Computed values

* Ag₃NbTeS₃ (R3m, rhombohedral): PET-OMAD-S (machine-learned potential) modulus of rigidity (Hill average) 13.51 GPa, aggregate Young's modulus Y (VRH) 34.78 GPa, highest zone-center phonon frequency of the computed cell 389.1 cm-1, polycrystalline Poisson's ratio ν (Hill average) 0.288, longitudinal sound speed in the polycrystalline material 3.038 km s⁻¹, shear sound speed (polycrystalline) 1.659 km s⁻¹
* FeCoSi₄(112̄0) surface (R3̄m, rhombohedral), 5.7 Å film: DFT (PBEsol) (remark: doubtful) vacuum work function 4.89 eV
* InGaSSe (R3m, rhombohedral): DFT-LDA (remark: doubtful: it includes the strain energy of another functional's geometry) E_f -0.59 eV atom⁻¹
* PbCdSeTe (R3m, rhombohedral), under +3% of biaxial strain in the (0001) plane (on the ordered crystal's own axes): DFT (PBE) calculated ε(lowest unoccupied) − ε(highest occupied) 0.100 eV
* Ga₄Al₃InN₈ (R3̄m, rhombohedral): PET-OMat-S+D3(BJ) (machine-learned potential) elastic constant C44 121.1 GPa, highest zone-center phonon frequency of the computed cell 743.5 cm-1, ΔH_mix relative to GaInN₂ (R3̄m) and GaAlN₂ (R3̄m) 68.17 meV atom⁻¹
* c-BP: hybrid DFT (HSE06) calculated band gap 2.05 eV [lab value: band gap 2.0 eV (zinc blende)]
* TaNb₂CN₂ (C2, monoclinic), under +2.4% of biaxial strain in the (100) plane (on the ordered crystal's own axes): DFT-LDA near-Fermi-level density of states (DOS, window half-width ≈ 0.4 eV) 0.409 states/eV per atom
* SnSi7 (P-43m), Ga substituting for Si (next to 4 Si), 1 in 28: WC (remark: doubtful: it includes the strain energy of another functional's geometry) substitution energy 0.30 eV